DFT results

Q: What does DFT-r2SCAN give for tetragonal intermetallic NbAuZn (space group I4mm)?
A: The lightness (L*) is 77, the color coordinate a* is 2, the CIE 1976 b* coordinate is 1 and the chroma in the CIE L*a*b* colour space is 2.

Q: What does DFT-r2SCAN give for ScRhIn4Ga (space group P4/mmm)?
A: The lightness (L*) is 81, the color coordinate a* is 3, the CIE 1976 b* coordinate is 0.00 and the chroma in the CIE L*a*b* colour space is 3.